Task: estimate the r2SCAN+rVV10 result for Pca2₁ HfO$_2$ with 6.25% Lu on cation sites, compensated by vacancies on 1.56% of O sites ((111) film, biaxial strain ε = +2%, one quasi-random cation arrangement in a Hf$_{30}$Lu$_2$O$_{63}$ cell).
Answer: mean Born effective charge of Lu 3.84 e, mean Born effective charge of Hf 5.17 e and mean Born effective charge of O -2.58 e